Simulation summary

With DFT-HSE06, we obtain for a (101)-oriented surface of Ag2AuS2 (I4/mmm) (7.2 Å film) an E_vac − EF of 5.82 eV.
Calculations on the (10-10) surface of SrCu3 (P63/mmc) (10.8 Å film) with DFT-PBEsol yield an E_vac − EF of 3.47 eV.
With DFT-r2SCAN, we obtain for a (001)-oriented surface of Nb2TaGe6 (C222) (6.7 Å film) an E_vac − EF of 4.31 eV.
Calculations on the (110) surface of TaPtZn2 (P4mm) (8.0 Å film) with r²SCAN+rVV10+SOC yield an E_vac − EF of 4.61 eV.
Calculations on a (010)-oriented surface of Cd4SSe3 (C2/m) (5.9 Å film) with DFT-PBEsol yield an E_vac − EF of 4.99 eV.
Calculations on a (100)-oriented surface of RbO8 (C2/m) (7.0 Å film) with TM yield an E_vac − EF of 4.83 eV.
With r²SCAN+SOC, we obtain for the (100) surface of Ti2Ga5 (P4/mbm) (13.6 Å film) an E_vac − EF of 3.92 eV.
With DFT-PBEsol, we obtain for the (101) surface of Ca5PdAg4 (P4/mmm) (10.6 Å film) an E_vac − EF of 3.27 eV.
Calculations on a (11-20)-oriented surface of Rh7Ir2 (P-31m) (4.6 Å film) with DFT-PBEsol yield an E_vac − EF of 5.16 eV.
Calculations on a (101)-oriented surface of Cu2La2Mg (P4/mbm) (7.0 Å film) with vdW-DF-C09 yield an E_vac − EF of 2.34 eV.
Calculations on a (010)-oriented surface of SnGe4C (Cm) (5.7 Å film) with DFT-PBEsol yield an E_vac − EF of 4.77 eV.
Calculations on a (101)-oriented surface of GaCuHf4 (P4/mcc) (4.0 Å film) with BEEF-vdW yield an E_vac − EF of 3.89 eV.